{"compound": "Pm-3m TbMg(100) on I41md TaP(001)", "method": "r2SCAN+rVV10", "remark": "the work of separation and contact potential missed their lab checks", "interface separation energy [J/m^2]": 2.58, "minimum interfacial distance [angstrom]": 2.60}
{"compound": "IrF₄", "space_group": "Cmce", "method": "r2SCAN+rVV10", "principal EFG component Vzz at the Ir site [×10²¹ V/m²]": 40.3, "(Vxx − Vyy)/Vzz at the Ir site": 0.49, "absolute value of the nuclear quadrupole coupling constant of iridium [MHz]": 794, "highest NQR transition frequency for Ir [MHz]": 413}
{"compound": "Hf2ZrCo3", "space_group": "Cmmm", "method": "r2SCAN with spin–orbit coupling", "Zr orbital magnetic moment (spin quantization axis along c) [μ_B]": -0.022, "m_orb(Hf) for M ∥ b [μ_B]": -0.015, "m_orb(Zr) for M ∥ b [μ_B]": -0.012}
{"compound": "amorphous Sc0.8Mg0.2O1.4 on 4H-SiC", "method": "r2SCAN with hybrid band edges", "remark": "a learned potential made the glass; this method failed a lab check: barrier for electrons", "conduction band offset (Sc₀.₈Mg₀.₂O₁.₄ minus 4H-SiC) [eV]": 0.738}
{"compound": "MgSr₂SbO₆", "space_group": "R3̄", "method": "r2SCAN", "spin wave stiffness D [meV Å²]": 564, "exchange stiffness [pJ/m]": 1.8}
{"compound": "In₀.₄₃₇₅Ga₀.₅₆₂₅P₀.₃₁₂₅Sb₀.₆₈₇₅/GaSb heterostructure, (001) orientation, at the in-plane lattice constant of GaSb", "method": "HSE06 with spin–orbit coupling", "ΔEc (GaSb relative to In₀.₄₃₇₅Ga₀.₅₆₂₅P₀.₃₁₂₅Sb₀.₆₈₇₅) [eV]": 0.236, "calculated band gap of In₀.₄₃₇₅Ga₀.₅₆₂₅P₀.₃₁₂₅Sb₀.₆₈₇₅ [eV]": 0.467}
{"compound": "Cu₂PtMgSc₄", "space_group": "R3̄m", "method": "r2SCAN", "principal EFG component Vzz at the Pt site [×10²¹ V/m²]": 9.40, "(Vxx − Vyy)/Vzz at the Pt site": 0.00}
{"compound": "a-Al₀.₉Y₀.₁O₀.₉₁N₀.₃₉/4H-SiC stack", "method": "r2SCAN with hybrid band edges", "remark": "a learned potential made the glass; this method failed a lab check: barrier for electrons", "conduction band offset (Al₀.₉Y₀.₁O₀.₉₁N₀.₃₉ minus 4H-SiC) [eV]": 0.466}
{"compound": "NaPbErCl6", "space_group": "P-31c", "method": "HSE06", "remark": "4f levels left out", "calculated band gap with SOC [eV]": 4.17, "calculated lowest direct bandgap including spin-orbit interaction [eV]": 4.24}
{"compound": "ordered Bi₂Te₁.₅Se₁.₅", "space_group": "Cm", "system": "holes", "method": "r2SCAN with spin–orbit coupling", "remark": "The undoped crystal's own electrons and holes change the coefficient by 10 μV/K or more up to 10¹⁸ per cm³ at 300 K, up to 10¹⁹ at 600 K and up to 10²⁰ at 900 K, and the second set's often at heavier doping and lower temperature too. Those values, of which some even have their sign reversed, hang on the gap, and on giving electrons and holes the same relaxation time. r2SCAN usually makes a gap too narrow. HSE06 gives these bands a gap of 0.21 eV", "absolute Seebeck coefficient S(T = 900 K) at doping level N = 1e+18 cm⁻³ [μV/K]": -10, "absolute Seebeck coefficient S(T = 900 K) at doping level N = 1e+19 cm⁻³ [μV/K]": 31}
{"compound": "IrBaGe₂", "space_group": "Cmcm", "system": "193Ir Mössbauer spectrum", "method": "r2SCAN", "QS(Ir) [mm/s]": -1.14, "principal EFG component Vzz at the Ir site [×10²¹ V/m²]": -6.51, "(Vxx − Vyy)/Vzz at the Ir site": 0.92}
{"compound": "Al₂PtCa", "space_group": "R3m", "method": "r2SCAN", "principal EFG component Vzz at the Pt site [×10²¹ V/m²]": 26.6, "(Vxx − Vyy)/Vzz at the Pt site": 0.00}